Within rev-vdW-DF2, the band of the O-H stretch of weakly hydrogen-bonded OH bonded to Si (the 3rd highest in wavenumber of 3 such; one mode per cell) at the reacting site after the step Hf-O-H* + TiCl4 → Hf-O-TiCl3* + HCl (earlier: HfCl4 binds at O-H and loses Cl as HCl, then H2O replaces the grafted group's Cl with OH, releasing HCl (three times)) on α-cristobalite SiO₂(101) slab bearing 4.9 single silanols (≡Si-OH) per square nanometer of surface (cell area 1.6 nm²) (remark: the product may have lower forms) is found to have an average bond length for the stretching mode of 0.984 Å.